Lu2C2N4O (C2/c) (-1.5% biaxial strain in the (001) plane) was studied in PET-OMAD-S (machine-learned potential), where its volume equals 11 Å³ per atom.
Within HLE17, CrAlF$_6$ (No. 123) (P4/mmm ordering, 33% unlike pairs) is found to have a largest spin moment on one atom of 2.876 μB.
Within SevenNet-l3i5 (machine-learned potential), AgCu$_2$PbSe$_4$ (No. 121) is found to have a lowest optical phonon at the zone centre (negative if imaginary) of 35.81 cm⁻¹.
Within PBEsol, CoNiZrSi2 (F222) is found to have a formation energy of -0.9 eV per atom.